Simulation summary

formula  system  theory  remark  quadrupole coupling C_Q of ¹¹⁵In [MHz]  field-gradient asymmetry η
a-In–Ga–Zn–O with cation ratio In:Ga:Zn = 10:1:1  In atom (with a share of the trapped electrons; neighbours O at 2.15, 2.16, 2.17 and 2.39 Å; nearest metal In at 2.96 Å; 2.18 Å from the defect) at an O vacancy holding one H (charge -1; as H on metal; the missing O was bonded to 3 In; nearest metals In at 1.8 Å, In at 2.2 Å, In at 2.2 Å, In at 2.9 Å and In at 3.6 Å)  LAK on r²SCAN geometries  such values missed their lab check, which had only other elements; a learned potential made the glass; it may ionize in a larger cell; metals trap two of the electrons, and in HSE06 such forms are almost never as stable as charge +1; the sign means little, as η is near 1  -174  0.92